DFT-r2SCAN predicts that a Tl-on-Cd substitution in CdTe$_3$Zn$_2$ (space group Cc) (1 out of 6) (remark: doubtful: the moment doesn't fit the electron count, so bands are partly filled on this k-mesh) has a calculated width of the largest electronic gap close to E$_F$ of 0.576 eV and a calculated ε(lowest unoccupied) − ε(highest occupied) of 0.000 eV.

WC predicts that a (100) film of Au4Cu5Zn (about 13 Å thick (on the ordered crystal's own axes)) (remark: doubtful) has a near-Fermi-level density of states (DOS, window half-width ≈ 0.2 eV) of 0.287 states/eV per atom.

DFT-HSE06 gives an I-on-S substitution (site 2 of 3) in copper thiophosphate (Cu$_3$PS$_4$) (space group Pmn2$_1$) (6.25% I doping) a calculated width of the largest electronic gap close to E$_F$ of 0.844 eV, a calculated ε(lowest unoccupied) − ε(highest occupied) of 0.844 eV, a total spin moment per cell of 1 μB and a maximum atom-resolved spin moment of 0.222 μB.

HSE06+BSE predicts that niobium pentoxide (Nb$_2$O$_5$) (space group C2/m) (remark: doubtful: a label or description may not fit the structure that was computed) has an E$_b$^exc of the direct-exciton ground state of 0.660 eV, a photon energy of the first optically allowed exciton resonance of 3.605 eV and a refractive index n at 589 nm with electron-hole interaction of 2.207. Measurements on Nb2O5 (B, C2/c) find a refractive index of 2.64 (at 632.8 nm).

DFT-r2SCAN predicts that Ba2MnSi3 (space group Fmmm) has a near-Fermi-level density of states (DOS, window half-width ≈ 0.4 eV) of 0.452 states/eV per atom, a spin polarisation of the electronic states near the Fermi level of -27.55 % and a maximum atom-resolved spin moment of 4.033 μB.

DFT-PBEsol predicts that the (0001) facet of MgNiO$_3$ (space group R$\bar{3}$) (9.0-Å-thick slab) has a surface energy of 0.75 J/m^2.

DFT (LDA) predicts that the (010) surface of CaIr2B2 (space group Fddd) (6.9 Å film) has a near-Fermi-level density of states (DOS, window half-width ≈ 0.2 eV) of 0.410 states/eV per atom.

PET-MAD-S 1.6 (machine-learned potential) predicts that a Te-on-P substitution in FePSe (space group P2$_1$/c) (1 out of 12) has a substitution energy of 1.01 eV.

DFT-r2SCAN predicts that a neutral Fe vacancy in Ca$_3$FeN$_3$ (space group P6$_3$/m) (28-atom supercell) has a mean radial displacement of the defect's first coordination shell (positive outward) of 0.400 Å and a largest displacement of a host atom of 0.404 Å.

r2SCAN+D3(BJ) gives Hg substituting for Ag in AgCN4H4 (space group P-1) (1 in 4) an a of 5.724 Å, a unit-cell parameter b of 5.965 Å, a c lattice constant of 6.361 Å, an average bond length at the dopant site (2 nearest neighbors) of 2.511 Å and a relative change in mean atomic volume of 3.392 %.

PET-OMat-S (machine-learned potential) gives Pd$_2$TaZn (space group P4/mmm) a single-crystal elastic constant C44 of 89.55 GPa, a Poisson's ratio ν$_H$ in the Hill approximation of 0.320, a speed of sound (longitudinal, polycrystalline) of 4.596 km s⁻¹, a speed of sound (shear waves, polycrystal) of 2.367 km s⁻¹ and an elastic Debye temperature θ$_D$ of 317.3 K.

r2SCAN+D3(BJ) predicts that a neutral N interstitial in GaN$_5$Sc$_2$Y$_2$ (space group R3m) (supercell size: 30 atoms, reference: pure elements) has a ΔE$_f$ of 2.31 eV.

DFT-PBEsol gives a Cu-on-Pt substitution in BaGe$_3$Pt (space group I4mm) (1 out of 5) a substitution energy of 1.45 eV.

SG4 predicts that As$_3$Ga$_4$N (space group Amm2) has a near-Fermi-level density of states (DOS, window half-width ≈ 0.4 eV) of 0.142 states/eV per atom.

DFT-r2SCAN gives neutral Al on the W site in AlTi$_2$W (space group Fm$\bar{3}$m) (32-atom supercell) a mean radial displacement of the defect's first coordination shell (positive outward) of 0.024 Å and a largest displacement of a host atom of 0.044 Å.

DFT-PBEsol gives the (010) facet of CuLa$_8$Sn$_2$ (space group P$\bar{1}$) (12.9-Å-thick slab) a mean NN distance of 3.054 Å, a z$_{max}$ − z$_{min}$ of the slab's atomic positions of 11.40 Å and a closest atom–atom distance of 2.793 Å.

DFT-r2SCAN predicts that the (0001) facet of Co$_2$NiTa (space group R$\bar{3}$m) (12.3-Å-thick slab) has a net spin moment of 0.28 Bohr magnetons per atom.

DFT (LDA) gives Zn substituting for In in InAl5P3Sb3 (space group P3m1) (1 in 4) (remark: doubtful) a total spin moment per cell of 0.004 μB and a maximum atom-resolved spin moment of 0.001 μB.

r2SCAN+SOC predicts that Cd substituting for Nb (5-fold site) in Ba2Nb5O9 (space group P4/mmm) (1 in 10) has a substitution energy of 2.93 eV.

DFT-HSE06 gives BiO$_2$Y$_2$ (space group I4/mmm) a near-Fermi-level density of states (DOS, window half-width ≈ 0.4 eV) of 0.107 states/eV per atom.

PET-MAD-S 1.6 (machine-learned potential) gives BHf$_2$N$_4$Zr$_3$ (space group C2/m) a bulk modulus of 212 GPa.

rMS-RPBEl gives neutral Cu in an interstitial position in CaO$_4$Ru (space group I4$_1$) (24-atom supercell) a total spin moment per cell of 1 μB and a maximum atom-resolved spin moment of 1.022 μB.

PBEsol+DMFT predicts that the (100) surface of CsCo2P2 (space group I4/mmm) (12.7 Å film) has a calculated VBM–CBM gap of 0.00 eV.

vdW-DF-cx gives a Ge-on-Al substitution in AlO$_6$Pb$_2$Ta (space group R$\bar{3}$) (1 out of 4) (remark: doubtful: the moment doesn't fit the electron count, so bands are partly filled on this k-mesh) a total spin moment per cell of 0.777 μB and a maximum atom-resolved spin moment of 0.098 μB.

r2SCAN+D3(BJ) predicts that neutral Se on the Sn site (site 2 of 2) in Se$_{10}$Sn$_2$TaTi$_2$ (space group P3m1) (45-atom supercell) has a mean radial displacement of the defect's first coordination shell (positive outward) of -0.040 Å and a largest displacement of a host atom of 0.046 Å.

SOGGA11 gives In$_4$PdSr (space group Cmcm) a ΔE$_f$ of -0.50 eV atom⁻¹.

PBEsol+DMFT gives B$_2$Co$_2$Hf (space group I4/mmm) a largest lasting magnetic moment of any d shell in the paramagnetic regime of 0.073 μB and a largest equal-time local magnetic moment of any d shell of 1.422 μB.

DFT-HSE06 gives the (110) facet of Ba$_5$Ga (space group P4/mmm) (8.8-Å-thick slab) a calculated VBM–CBM gap of 0.00 eV.

DFT-PBEsol gives AgInPdZn (space group F$\bar{4}$3m) a ΔE$_f$ of -0.27 eV atom⁻¹.

rVV10 gives a neutral Se vacancy (site 8 of 8) in Hf2ZrTiSe8 (space group P1) (24-atom cell) (remark: doubtful: it relaxed to a cell whose proportions differ from the given one's by over 8%) a near-Fermi-level density of states (DOS, window half-width ≈ 0.4 eV) of 0.526 states/eV per atom.

DFT-PBEsol gives a neutral F vacancy (2-fold site) in Ag3CuF8 (space group R-3m) (24-atom cell) (remark: doubtful) a total spin moment per cell of 0.238 μB and a maximum atom-resolved spin moment of 0.657 μB.

HISS gives NiTaO4 (space group I41md) a calculated VBM–CBM gap of 2.92 eV.